{"compound": "Mo2Mn2ZnAl2B2", "space_group": "Cmmm", "method": "r²SCAN", "shear modulus [GPa]": 105, "Young's modulus E [GPa]": 255}
{"compound": "Na2Ti3F8", "space_group": "C2/m", "method": "r²SCAN+U", "shear modulus [GPa]": 13, "Young's modulus E [GPa]": 36}
{"compound": "SnK3Te3", "space_group": "C2/m", "method": "r²SCAN", "shear modulus [GPa]": 8, "Young's modulus E [GPa]": 20}
{"compound": "TiHfSr4O8", "space_group": "Pbam", "method": "r²SCAN", "shear modulus [GPa]": 64, "Young's modulus E [GPa]": 163}